Relaxed structures from a DFT study of an O vacancy near the interface of orthorhombic Hf0.5Zr0.5O2(100) on amorphous Al2O3

They can include metastable forms and reference structures, such as a clean host or a free molecule. Learned potentials proposed many of the starting structures, and made any amorphous part.

A periodic cell (Al54Hf25O180Zr25, charge +1, net moment 1 μB), relaxed in HSE06:
284
Lattice="11.3069 0 0 0.0483 11.343 0 0 0 24.4208" pbc="T T T"
O 6.213 1.6 0.102
O 7.114 3.971 0.068
O 3.624 8.18 0.114
O 7.534 8.684 0.107
O 4.489 10.781 0.092
O 1.399 3.399 0.185
O 4.705 4.497 0.231
O 8.634 6.114 0.179
O 10.075 10.086 0.389
O 8.965 2.192 0.476
O 11.141 6.47 0.523
O 1.808 10.998 0.523
Zr 6.413 11.112 0.942
Zr 1.914 1.64 1.141
Zr 4.149 6.388 1.052
Zr 8.87 4.26 1.152
Zr 11.099 8.328 1.228
Hf 1.078 5.073 1.42
Hf 9.865 0.628 1.548
Hf 5.541 3.047 1.465
Hf 7.554 7.222 1.506
Hf 3.246 9.737 1.456
O 3.78 1.833 1.814
O 8.155 10.966 1.965
O 10.647 4.058 2.083
O 1.533 8.617 2.077
O 5.925 6.2 2.244
O 9.45 7.934 2.424
O 0.41 1.154 2.493
O 2.795 5.656 2.525
O 5.082 10.227 2.464
O 7.304 3.425 2.57
O 6.054 1.227 2.709
O 3.852 8.013 2.736
O 1.621 3.413 2.797
O 8.363 5.681 2.807
O 10.553 10.301 2.869
O 0.379 6.418 3.11
O 7.099 8.561 3.103
O 2.644 10.962 3.113
O 9.392 1.788 3.208
O 4.88 3.965 3.218
Zr 4.342 0.646 3.716
Zr 8.794 9.664 3.702
Zr 11.142 2.903 3.777
Zr 2.108 7.437 3.784
Zr 6.588 5.138 3.861
Hf 7.555 1.854 4.073
Hf 3.07 4.096 4.112
Hf 9.883 6.377 4.08
Hf 5.326 8.658 4.081
Hf 0.8 10.905 4.094
O 3.187 2.035 4.633
O 7.733 11.128 4.635
O 10.014 4.35 4.677
O 5.459 6.627 4.717
O 0.955 8.872 4.66
O 0.152 1.292 5.127
O 2.416 5.837 5.13
O 9.218 8.111 5.094
O 4.694 10.398 5.112
O 6.938 3.546 5.19
O 5.81 1.307 5.375
O 1.314 3.56 5.416
O 8.103 5.837 5.403
O 3.559 8.13 5.382
O 10.38 10.379 5.442
O 8.849 2.047 5.828
O 4.348 4.313 5.845
O 11.13 6.587 5.824
O 6.63 8.869 5.807
O 2.095 11.105 5.828
Zr 1.95 1.796 6.395
Zr 8.747 4.089 6.414
Zr 4.228 6.37 6.403
Zr 11.002 8.64 6.399
Zr 6.51 10.906 6.377
Hf 9.981 0.626 6.716
Hf 5.492 2.885 6.737
Hf 0.958 5.154 6.725
Hf 7.756 7.429 6.722
Hf 3.251 9.705 6.726
O 3.777 1.738 7.299
O 10.572 4.01 7.318
O 6.075 6.276 7.275
O 1.526 8.602 7.311
O 8.313 10.846 7.317
O 0.454 1.126 7.736
O 2.724 5.68 7.718
O 7.258 3.423 7.769
O 9.522 7.963 7.774
O 5.04 10.218 7.785
O 6.134 1.164 8.036
O 8.432 5.69 8.039
O 3.893 7.964 7.998
O 10.644 10.216 8.037
O 1.603 3.405 8.056
O 9.406 1.783 8.484
O 4.9 4 8.494
O 0.373 6.305 8.484
O 7.172 8.548 8.463
O 2.686 10.82 8.494
Zr 4.374 0.601 9.029
Zr 11.113 2.868 9.042
Zr 6.615 5.153 9.027
Zr 2.119 7.399 9.001
Zr 8.85 9.728 9.065
Hf 0.827 10.825 9.297
Hf 7.6 1.85 9.395
Hf 3.089 4.022 9.358
Hf 9.88 6.394 9.371
Hf 5.367 8.613 9.371
O 5.408 6.568 9.84
O 3.185 1.983 9.924
O 0.931 8.81 9.939
O 10.072 4.367 9.999
O 7.709 11.177 9.97
O 2.445 5.753 10.249
O 0.197 1.202 10.307
O 7.029 3.576 10.365
O 9.278 8.125 10.436
O 4.736 10.36 10.484
O 8.077 5.851 10.637
O 10.322 10.435 10.641
O 5.724 1.37 10.72
O 1.314 3.497 10.733
O 3.539 8.087 10.656
O 6.721 8.901 11.027
O 8.904 2.039 11.162
O 4.371 4.255 11.219
O 2.102 10.938 11.191
O 11.083 6.617 11.267
Zr 1.887 1.579 11.521
Zr 8.681 4.104 11.645
Zr 4.117 6.3 11.603
Zr 11.071 8.765 11.659
Zr 6.479 10.914 11.689
Hf 0.842 5.072 11.929
Hf 7.801 7.451 11.91
Hf 3.392 9.582 12.108
Hf 10.027 0.608 12.163
Hf 5.363 2.785 12.219
O 5.944 6.712 12.377
O 8.411 10.695 12.645
O 3.454 1.96 12.736
O 10.478 4.107 12.659
O 2.423 5.927 12.732
O 1.51 8.532 12.785
O 0.398 1.615 12.928
O 7.131 3.522 13.001
O 6.223 1.012 13.208
O 9.663 8.188 13.216
O 5.173 9.964 13.172
O 11.088 10.341 13.152
O 8.564 5.831 13.301
O 3.857 7.743 13.401
O 7.308 8.284 13.758
O 9.43 1.976 13.876
Al 10.992 2.951 13.942
O 1.403 3.833 13.885
Al 5.619 7.689 13.928
O 2.842 10.419 13.911
Al 2.123 7.167 14.022
Al 8.57 9.514 13.965
Al 2.908 2.841 14.184
O 4.424 3.751 14.155
Al 9.912 6.716 14.216
Al 1.184 9.879 14.219
O 0.298 6.241 14.278
Al 7.918 2.713 14.352
Al 6.42 0.328 14.824
O 5.901 6.029 14.81
Al 7.631 5.681 14.868
Al 4.232 9.953 14.98
Al 4.432 5.125 15.216
O 7.825 10.523 15.238
O 2.744 5.811 15.315
O 1.561 8.371 15.294
Al 1.002 4.943 15.377
O 7.043 1.784 15.505
O 2.319 2.073 15.549
O 8.13 4.098 15.459
O 5.296 8.513 15.473
O 10.829 3.854 15.573
O 8.927 6.635 15.702
O 0.777 10.947 15.658
O 5.086 11.315 15.79
Al 1.641 0.888 16.533
O 3.265 9.91 16.506
Al 9.422 3.926 16.697
Al 11.056 9.956 16.666
Al 2.234 8.617 16.943
O 4.424 4.883 16.966
Al 6.137 8.14 16.995
Al 8.237 10.295 16.954
Al 7.354 1.981 17.198
O 1.173 5.239 17.205
O 9.104 2.291 17.337
O 7.881 8.616 17.291
O 6.685 6.433 17.378
Al 2.918 5.654 17.533
O 9.824 10.87 17.48
Al 4.349 10.989 17.483
Al 8.619 6.886 17.636
O 7.303 0.276 17.731
O 0.453 1.348 17.785
O 3.121 7.372 17.772
O 2.79 0.614 17.855
O 6.463 3.234 17.858
Al 5.937 4.856 17.912
O 0.787 9.183 17.861
O 5.369 9.414 17.923
O 9.073 5.09 17.968
Al 10.098 1.148 18.32
O 10.351 7.188 18.264
Al 0.21 5.866 18.58
O 5.07 0.302 18.994
Al 1.648 1.084 19.186
O 3.124 5.344 19.328
Al 0.073 8.339 19.332
Al 6.899 0.119 19.446
O 1.237 6.994 19.479
Al 5.028 9.22 19.615
O 5.867 4.938 19.674
O 8.001 6.8 19.718
O 10.224 2.154 19.817
O 1.695 2.846 19.754
O 10.875 4.761 19.791
Al 3.076 7.25 19.781
O 8.838 0.216 19.941
O 5.023 7.479 19.861
O 3.251 9.199 19.855
Al 9.064 5.155 19.968
O 0.537 11.186 19.999
O 9.85 8.908 20.157
O 6.84 1.638 20.346
O 4.467 2.83 20.343
O 8.126 3.724 20.308
Al 3.07 3.878 20.267
Al 4.445 1.075 20.44
Al 0.114 3.233 20.436
Al 6.329 6.453 20.351
O 6.444 10.035 20.353
O 2.77 0.541 20.51
Al 6.287 3.384 20.493
Al 8.619 2.01 20.639
Al 10.263 10.595 20.672
Al 2.074 10.237 20.754
O 0.847 8.934 20.984
Al 8.917 7.703 21.152
O 9.33 6.003 21.58
O 3.053 7.175 21.809
O 5.008 0.3 21.96
O 2.524 4.301 21.951
O 7.75 8.714 22.04
O 0.232 2.784 22.143
O 6.428 6.257 22.088
Al 6.327 10.303 22.109
O 6.255 3.522 22.3
O 8.749 2.074 22.404
Al 0.276 8.122 22.424
O 2.794 10.101 22.425
O 10.286 10.573 22.42
O 0.477 6.366 22.456
O 5.307 8.896 22.551
Al 2.136 5.911 22.652
Al 3.606 8.559 22.806
Al 1.805 2.991 22.938
O 9.872 7.994 22.914
Al 3.649 0.147 23.106
Al 6.599 7.784 23.116
Al 10.067 6.011 23.306
O 2.738 1.605 23.402
Al 7.32 2.5 23.421
Al 10.194 2.484 23.424
Al 6.064 4.985 23.416
Al 8.845 9.584 23.415
O 7.427 10.872 23.396
O 10.043 4.236 23.794
O 0.811 8.953 23.844
Al 0.238 10.689 23.829
O 11.136 1.105 24.241
O 5.928 6.69 24.342
O 2.428 5.834 24.381

A periodic cell (Al54Hf25O180Zr25), relaxed in HSE06:
284
Lattice="11.3069 0 0 0.0483 11.343 0 0 0 24.4208" pbc="T T T"
O 6.207 1.599 0.099
O 7.111 3.966 0.065
O 3.619 8.176 0.117
O 7.544 8.667 0.1
O 4.48 10.781 0.093
O 1.385 3.393 0.167
O 4.702 4.494 0.228
O 8.631 6.103 0.172
O 10.074 10.074 0.392
O 8.961 2.184 0.476
O 11.136 6.457 0.518
O 1.802 10.992 0.521
Zr 6.405 11.115 0.945
Zr 1.906 1.639 1.133
Zr 8.867 4.251 1.149
Zr 4.145 6.384 1.052
Zr 11.097 8.312 1.228
Hf 1.076 5.064 1.417
Hf 9.862 0.62 1.549
Hf 5.536 3.045 1.464
Hf 7.553 7.213 1.503
Hf 3.241 9.735 1.458
O 3.772 1.831 1.804
O 8.149 10.962 1.961
O 10.645 4.049 2.076
O 1.528 8.616 2.075
O 5.923 6.191 2.237
O 9.445 7.929 2.422
O 0.408 1.149 2.489
O 2.792 5.652 2.522
O 5.078 10.224 2.462
O 7.3 3.42 2.567
O 6.047 1.225 2.708
O 3.847 8.011 2.735
O 1.619 3.409 2.79
O 8.362 5.674 2.797
O 10.542 10.303 2.877
O 0.374 6.418 3.098
O 7.093 8.555 3.097
O 2.64 10.956 3.114
O 9.388 1.786 3.204
O 4.874 3.96 3.213
Zr 4.337 0.642 3.722
Zr 8.784 9.661 3.706
Zr 11.14 2.898 3.778
Zr 2.104 7.436 3.786
Zr 6.583 5.136 3.861
Hf 7.553 1.851 4.077
Hf 3.067 4.092 4.114
Hf 9.878 6.376 4.078
Hf 5.321 8.655 4.084
Hf 0.796 10.902 4.101
O 3.184 2.032 4.629
O 7.729 11.126 4.632
O 10.013 4.348 4.67
O 5.446 6.624 4.706
O 0.949 8.868 4.657
O 0.146 1.29 5.124
O 2.409 5.835 5.124
O 9.214 8.111 5.092
O 4.688 10.397 5.112
O 6.934 3.543 5.185
O 5.807 1.303 5.374
O 1.312 3.555 5.412
O 8.095 5.838 5.381
O 3.553 8.13 5.382
O 10.381 10.377 5.451
O 8.844 2.042 5.824
O 4.344 4.31 5.839
O 11.124 6.585 5.815
O 6.627 8.869 5.797
O 2.091 11.103 5.828
Zr 1.941 1.792 6.404
Zr 8.742 4.092 6.413
Zr 4.219 6.371 6.406
Zr 10.999 8.639 6.407
Zr 6.504 10.905 6.388
Hf 9.971 0.623 6.729
Hf 5.486 2.88 6.742
Hf 0.953 5.151 6.728
Hf 7.757 7.429 6.716
Hf 3.249 9.704 6.739
O 3.771 1.73 7.298
O 10.57 4.001 7.312
O 6.071 6.277 7.256
O 1.518 8.61 7.312
O 8.305 10.838 7.318
O 0.446 1.125 7.734
O 2.719 5.679 7.709
O 7.253 3.424 7.76
O 9.517 7.965 7.775
O 5.038 10.216 7.786
O 6.131 1.165 8.036
O 8.443 5.683 7.99
O 3.883 7.966 7.998
O 10.63 10.216 8.048
O 1.598 3.402 8.056
O 9.397 1.787 8.482
O 4.893 3.991 8.486
O 0.371 6.309 8.46
O 7.163 8.531 8.451
O 2.679 10.82 8.495
Zr 4.375 0.59 9.038
Zr 6.616 5.163 9.008
Zr 2.11 7.397 9.01
Zr 11.103 2.87 9.052
Zr 8.835 9.722 9.089
Hf 0.819 10.812 9.31
Hf 7.598 1.859 9.417
Hf 3.091 4.012 9.366
Hf 9.875 6.406 9.362
Hf 5.374 8.581 9.397
O 5.367 6.542 9.821
O 3.186 1.975 9.929
O 0.923 8.811 9.946
O 10.084 4.386 10.009
O 7.702 11.18 9.967
O 2.436 5.742 10.238
O 0.188 1.196 10.306
O 7.021 3.596 10.35
O 9.281 8.127 10.45
O 8.056 5.884 10.533
O 4.725 10.343 10.492
O 10.306 10.435 10.648
O 5.723 1.359 10.715
O 1.303 3.487 10.721
O 3.517 8.069 10.658
O 6.751 8.899 11.002
O 8.897 2.041 11.157
O 4.35 4.241 11.227
O 11.091 6.63 11.213
O 2.104 10.933 11.191
Zr 1.876 1.569 11.525
Zr 4.076 6.281 11.625
Zr 8.625 4.167 11.652
Zr 11.045 8.766 11.685
Zr 6.473 10.877 11.682
Hf 0.778 5.062 11.893
Hf 7.836 7.401 11.946
Hf 3.373 9.548 12.117
Hf 10.019 0.636 12.169
Hf 5.327 2.748 12.232
O 5.886 6.806 12.329
O 10.446 4.131 12.673
O 2.333 5.934 12.729
O 8.4 10.716 12.656
O 3.413 1.987 12.751
O 1.492 8.549 12.805
O 0.391 1.662 12.92
O 7.108 3.393 12.969
O 8.313 5.729 13.083
O 11.109 10.38 13.133
O 6.104 0.925 13.208
O 5.178 9.826 13.168
O 9.68 8.185 13.272
O 3.813 7.698 13.411
O 7.324 8.27 13.778
O 9.439 1.98 13.902
O 1.373 3.878 13.929
Al 5.599 7.757 13.893
O 2.864 10.451 13.902
Al 10.979 2.988 13.96
Al 8.562 9.524 13.961
Al 2.117 7.151 14.065
Al 2.882 2.88 14.199
O 4.415 3.773 14.152
Al 1.203 9.909 14.213
Al 7.941 2.752 14.363
O 0.325 6.407 14.516
Al 6.427 0.336 14.828
Al 7.732 5.777 14.751
O 5.953 6.072 14.792
Al 10.284 7.523 14.928
Al 4.222 9.959 14.999
Al 4.497 5.153 15.208
O 7.829 10.533 15.245
O 1.679 8.42 15.299
O 8.136 4.167 15.411
Al 0.97 4.98 15.414
O 2.785 5.804 15.356
O 7.042 1.806 15.488
O 2.321 2.009 15.511
O 5.269 8.519 15.482
O 10.823 3.87 15.603
O 8.928 6.684 15.746
O 0.754 10.904 15.668
O 5.107 11.311 15.802
Al 1.655 0.831 16.515
O 3.262 9.961 16.53
Al 11.002 9.781 16.552
Al 9.393 3.973 16.672
O 4.466 4.883 16.96
Al 6.123 8.148 16.994
Al 2.258 8.648 16.971
Al 8.242 10.296 16.959
Al 7.359 1.98 17.188
O 1.19 5.233 17.233
O 9.109 2.305 17.274
O 7.86 8.634 17.326
O 6.658 6.464 17.431
O 9.856 10.84 17.423
Al 2.945 5.659 17.485
Al 4.367 11.014 17.493
O 7.335 0.287 17.747
Al 8.569 6.885 17.681
O 0.492 1.366 17.759
O 3.127 7.377 17.786
O 0.772 9.149 17.846
O 2.812 0.638 17.86
O 6.481 3.229 17.866
Al 5.964 4.858 17.911
O 5.355 9.418 17.931
O 8.999 5.079 17.985
Al 10.137 1.153 18.192
O 10.347 7.142 18.283
Al 0.237 5.845 18.608
O 5.09 0.32 18.99
Al 1.66 1.076 19.175
O 3.128 5.334 19.307
Al 0.075 8.327 19.323
Al 6.907 0.101 19.463
O 1.236 6.981 19.509
Al 5.01 9.205 19.615
O 5.884 4.93 19.677
O 7.995 6.806 19.722
O 10.197 2.082 19.76
O 1.684 2.83 19.758
O 10.86 4.713 19.77
Al 3.074 7.23 19.772
O 5.009 7.469 19.877
O 3.238 9.189 19.854
O 8.772 0.151 20.03
Al 9.056 5.133 19.956
O 0.545 11.181 20
O 9.855 8.893 20.151
O 4.461 2.833 20.345
O 8.138 3.693 20.318
Al 3.058 3.873 20.254
Al 6.325 6.451 20.349
Al 4.458 1.077 20.44
O 6.819 1.63 20.357
Al 0.081 3.174 20.402
O 6.409 10.022 20.36
O 2.782 0.532 20.507
Al 6.291 3.376 20.491
Al 8.607 1.962 20.632
Al 10.258 10.585 20.668
Al 2.069 10.233 20.752
O 0.844 8.93 20.986
Al 8.919 7.695 21.147
O 9.334 5.991 21.565
O 3.053 7.163 21.817
O 2.509 4.291 21.942
O 5.007 0.301 21.968
O 7.751 8.711 22.034
O 0.206 2.753 22.119
O 6.433 6.253 22.087
Al 6.321 10.298 22.112
O 6.25 3.521 22.299
O 8.74 2.055 22.402
Al 0.274 8.114 22.421
O 2.792 10.092 22.424
O 10.293 10.557 22.421
O 0.474 6.356 22.455
O 5.306 8.891 22.564
Al 2.132 5.9 22.651
Al 3.603 8.55 22.807
Al 1.78 2.976 22.916
O 9.869 7.98 22.908
Al 3.641 0.142 23.102
Al 6.603 7.779 23.114
Al 10.064 5.999 23.296
O 2.72 1.597 23.392
Al 7.311 2.496 23.414
Al 10.181 2.469 23.419
Al 6.062 4.983 23.415
Al 8.845 9.576 23.411
O 7.421 10.861 23.404
O 10.035 4.223 23.784
O 0.808 8.939 23.846
Al 0.236 10.677 23.83
O 11.128 1.095 24.239
O 5.924 6.686 24.338
O 2.425 5.827 24.38

A periodic cell (Al54Hf25O180Zr25), relaxed in HSE06:
284
Lattice="11.3069 0 0 0.0483 11.343 0 0 0 24.4208" pbc="T T T"
O 7.116 3.963 0.032
O 6.208 1.602 0.089
O 3.619 8.178 0.118
O 7.533 8.681 0.112
O 4.482 10.79 0.094
O 1.379 3.395 0.167
O 4.707 4.498 0.236
O 8.631 6.108 0.173
O 10.079 10.072 0.393
O 9.012 2.195 0.516
O 11.141 6.459 0.52
O 1.809 10.989 0.523
Zr 6.422 11.11 0.93
Zr 1.918 1.64 1.125
Zr 8.873 4.248 1.141
Zr 4.149 6.389 1.055
Zr 11.111 8.315 1.222
Hf 1.081 5.068 1.416
Hf 9.881 0.619 1.548
Hf 5.546 3.046 1.463
Hf 7.562 7.216 1.505
Hf 3.253 9.737 1.457
O 3.783 1.836 1.805
O 8.16 10.968 1.963
O 10.65 4.067 2.085
O 1.544 8.613 2.074
O 5.933 6.196 2.242
O 9.459 7.93 2.42
O 0.425 1.152 2.486
O 2.803 5.653 2.522
O 5.096 10.223 2.46
O 7.313 3.423 2.555
O 6.061 1.23 2.708
O 3.864 8.012 2.738
O 1.631 3.414 2.791
O 8.372 5.678 2.807
O 10.565 10.298 2.877
O 0.392 6.423 3.103
O 7.112 8.557 3.103
O 2.66 10.958 3.115
O 9.409 1.781 3.217
O 4.892 3.964 3.215
Zr 4.356 0.642 3.718
Zr 8.805 9.661 3.703
Zr 11.154 2.901 3.775
Zr 2.121 7.438 3.786
Zr 6.601 5.137 3.861
Hf 7.571 1.85 4.071
Hf 3.083 4.096 4.111
Hf 9.896 6.374 4.077
Hf 5.341 8.658 4.084
Hf 0.815 10.905 4.096
O 3.209 2.036 4.63
O 7.751 11.128 4.635
O 10.034 4.349 4.675
O 5.48 6.629 4.715
O 0.976 8.875 4.657
O 0.173 1.293 5.121
O 2.436 5.838 5.125
O 9.238 8.111 5.089
O 4.715 10.4 5.114
O 6.959 3.543 5.18
O 5.831 1.306 5.382
O 1.338 3.559 5.417
O 8.123 5.836 5.403
O 3.582 8.131 5.385
O 10.402 10.379 5.447
O 8.868 2.047 5.826
O 4.372 4.314 5.841
O 11.154 6.588 5.815
O 6.652 8.873 5.804
O 2.12 11.107 5.827
Zr 1.976 1.796 6.4
Zr 8.768 4.088 6.417
Zr 4.253 6.372 6.408
Zr 11.028 8.639 6.403
Zr 6.532 10.909 6.387
Hf 10.002 0.628 6.718
Hf 5.513 2.888 6.744
Hf 0.982 5.157 6.726
Hf 7.781 7.432 6.723
Hf 3.278 9.709 6.734
O 3.801 1.745 7.309
O 10.597 4.012 7.312
O 6.099 6.28 7.271
O 1.555 8.606 7.304
O 8.333 10.854 7.324
O 0.477 1.129 7.72
O 2.749 5.685 7.711
O 7.279 3.427 7.756
O 9.547 7.964 7.765
O 5.068 10.221 7.792
O 8.456 5.693 8.039
O 3.924 7.97 8.004
O 10.669 10.218 8.034
O 6.158 1.168 8.051
O 1.63 3.409 8.064
O 9.432 1.786 8.482
O 4.927 4.008 8.496
O 0.403 6.308 8.47
O 7.198 8.551 8.459
O 2.718 10.832 8.492
Zr 11.137 2.873 9.046
Zr 6.65 5.162 9.033
Zr 2.15 7.396 9.007
Zr 4.407 0.601 9.055
Zr 8.88 9.73 9.076
Hf 0.857 10.828 9.291
Hf 7.633 1.85 9.411
Hf 3.122 4.017 9.372
Hf 9.912 6.39 9.376
Hf 5.406 8.611 9.388
O 5.441 6.57 9.843
O 3.227 1.989 9.95
O 0.969 8.819 9.92
O 10.087 4.361 9.995
O 7.753 11.182 10
O 2.495 5.755 10.248
O 0.247 1.21 10.275
O 7.089 3.592 10.338
O 9.329 8.128 10.414
O 4.786 10.357 10.502
O 10.336 10.451 10.63
O 5.772 1.37 10.738
O 1.342 3.503 10.743
O 8.116 5.876 10.659
O 3.577 8.082 10.654
O 6.805 8.919 11.022
O 8.929 2.034 11.171
O 4.42 4.259 11.227
O 11.143 6.605 11.217
O 2.148 10.943 11.178
Zr 1.882 1.571 11.534
Zr 4.164 6.302 11.621
Zr 11.101 8.77 11.648
Zr 8.692 4.114 11.658
Zr 6.543 10.891 11.73
Hf 0.86 5.073 11.938
Hf 7.886 7.49 11.958
Hf 3.415 9.563 12.108
Hf 10.007 0.581 12.202
Hf 5.346 2.757 12.241
O 5.985 6.801 12.366
O 10.498 4.108 12.65
O 2.462 5.885 12.742
O 3.444 1.969 12.75
O 1.548 8.509 12.751
O 8.465 10.675 12.755
O 0.381 1.625 12.927
O 7.126 3.492 12.982
O 9.712 8.143 13.136
O 11.18 10.351 13.075
O 6.163 0.977 13.229
O 5.221 9.854 13.172
O 8.584 5.821 13.312
O 3.866 7.721 13.393
O 7.407 8.262 13.844
O 9.412 1.999 13.904
O 1.4 3.815 13.938
Al 5.652 7.798 13.899
O 2.865 10.411 13.901
Al 10.979 2.961 13.951
Al 2.144 7.156 14.005
Al 2.912 2.832 14.216
O 4.422 3.754 14.173
Al 9.927 6.745 14.241
Al 8.716 9.511 14.199
Al 1.199 9.874 14.209
O 0.31 6.239 14.255
Al 7.893 2.73 14.373
O 5.885 6.068 14.779
Al 6.353 0.351 14.865
Al 7.612 5.737 14.853
Al 4.198 9.941 15.023
Al 4.437 5.155 15.204
O 1.579 8.36 15.25
O 2.737 5.814 15.335
O 7.674 10.545 15.287
Al 0.982 4.956 15.381
O 6.976 1.824 15.52
O 2.362 1.984 15.541
O 8.058 4.135 15.45
O 5.274 8.528 15.482
O 10.784 3.903 15.564
O 0.749 10.918 15.639
O 8.939 6.607 15.728
O 5.009 11.337 15.81
Al 1.646 0.816 16.52
O 3.207 9.911 16.522
Al 10.855 9.886 16.466
Al 9.363 3.996 16.664
Al 2.14 8.631 16.929
Al 8.245 10.309 16.946
O 4.424 4.905 16.959
Al 6.126 8.163 16.995
Al 7.326 1.988 17.214
O 1.148 5.244 17.206
O 9.08 2.339 17.262
O 7.852 8.632 17.342
O 6.659 6.451 17.366
Al 2.9 5.672 17.497
O 9.825 10.93 17.499
Al 4.314 10.978 17.501
Al 8.578 6.895 17.649
O 0.494 1.426 17.742
O 7.316 0.297 17.774
O 3.049 7.391 17.767
O 0.638 9.15 17.754
O 2.766 0.584 17.881
O 6.438 3.229 17.913
Al 5.933 4.868 17.903
O 5.321 9.41 17.92
O 8.965 5.083 17.985
Al 10.141 1.226 18.163
O 10.302 7.13 18.302
Al 0.203 5.85 18.604
O 5.048 0.281 19.004
Al 1.634 1.082 19.183
O 3.075 5.346 19.306
Al 11.326 8.35 19.282
Al 6.886 0.092 19.481
O 1.193 7.008 19.489
Al 4.975 9.223 19.607
O 5.841 4.959 19.664
O 7.951 6.811 19.726
O 10.153 2.073 19.762
O 1.648 2.835 19.762
O 10.829 4.708 19.761
Al 3.028 7.258 19.759
O 3.202 9.204 19.844
Al 9.019 5.14 19.949
O 4.966 7.481 19.859
O 0.517 11.195 19.994
O 8.695 0.142 20.143
O 9.82 8.907 20.145
O 4.423 2.84 20.315
O 8.104 3.694 20.314
Al 3.021 3.88 20.25
Al 4.44 1.082 20.44
O 6.764 1.638 20.356
Al 0.041 3.172 20.404
Al 6.25 3.388 20.445
Al 6.284 6.472 20.351
O 6.384 10.002 20.361
O 2.756 0.549 20.525
Al 8.56 1.954 20.648
Al 10.224 10.597 20.669
Al 2.04 10.246 20.752
O 0.814 8.945 20.97
Al 8.891 7.699 21.133
O 9.313 5.997 21.558
O 3.026 7.174 21.813
O 2.486 4.292 21.943
O 4.998 0.303 21.969
O 7.737 8.715 22.044
O 0.18 2.748 22.118
O 6.401 6.269 22.087
Al 6.314 10.293 22.108
O 6.19 3.545 22.267
O 8.701 2.077 22.421
O 0.459 6.359 22.45
Al 0.259 8.119 22.404
O 2.777 10.096 22.423
O 10.29 10.553 22.425
O 5.29 8.895 22.572
Al 2.117 5.904 22.651
Al 3.585 8.553 22.807
Al 1.758 2.972 22.911
O 9.858 7.981 22.908
Al 3.633 0.143 23.1
Al 6.589 7.789 23.122
Al 10.054 6.005 23.287
O 2.713 1.601 23.392
Al 7.235 2.517 23.355
Al 10.162 2.469 23.43
Al 6.047 4.995 23.408
Al 8.846 9.576 23.409
O 7.414 10.862 23.403
O 10.035 4.23 23.779
O 0.808 8.934 23.834
Al 0.238 10.673 23.822
O 11.136 1.089 24.228
O 5.927 6.688 24.346
O 2.429 5.83 24.378
